DFT results

According to DFT (PBE), SbTaC₂ [P3m1] has a density of states within about 0.2 eV of the Fermi energy of 0.439 states/eV per atom. According to HSE06@PBE, Na2KS3 [Amm2] has a theoretical band-gap energy of 2.18 eV. According to PBE+D3, B₂NP [Cm] (-1.2% uniaxial strain parallel to [001]) has an atomic volume of 9.7 A^3/atom. According to DFT (r2SCAN), CoAl₂B₆ [R3̄m] (remark: not the ground state) has a density of states within about 0.2 eV of the Fermi energy of 0.204 states/eV per atom, a spin polarisation in the vicinity of the Fermi level of -34.32 % and a largest local magnetic moment (spin contribution) of 1.903 Bohr magnetons.